Computed values

Al4PAs2Sb (P-42m) / GFN1-xTB (tight binding) / elastic modulus C44: 35.77 GPa / max. Γ phonon freq. (computed cell): 391.5 cm⁻¹ / ν_H: 0.339 / Vickers hardness predicted by an empirical model: 3.831 GPa / aggregate compressional wave velocity V_P: 5.227 km s⁻¹ / transverse sound velocity v_t of the polycrystalline aggregate: 2.581 km s⁻¹
TaW2CN2 (Amm2), (010) surface, 17.6 Å film / GGA-PBE / average nearest-neighbor distance: 2.169 Å / z_max − z_min of the slab's atomic positions: 15.86 Å / shortest interatomic distance d_min: 2.043 Å
wurtzite AlAs (P63mc), (11-20) surface, 6.0 Å film / r²SCAN / E_vac − E_CBM: 4.45 eV; vs experiment: AlAs (F-43m): electron affinity = 3.5 eV (300 K)
chalcopyrite ZnGeAs2 (#122) / GGA-PBEsol / theoretical band gap: 0.16 eV; vs experiment: band gap = 1.15 eV
rhombohedral Be3ZnS2Se2 (#160) / GGA-PBEsol / Debye temperature derived from elastic moduli: 453.8 K
trigonal SnGe2S3 (11-20) (#156), 7.7 Å film / HSE / E_vac − E_CBM: 3.67 eV
hexagonal InTe (#194), sheet, 3 layers / r²SCAN+D3(BJ) / E_vac − E_CBM: 4.04 eV
hexagonal Au2AgSn (11-20) (#187), 4.2 Å film / GGA-PBEsol / density of states within about 0.2 eV of the Fermi energy: 0.439 states/eV per atom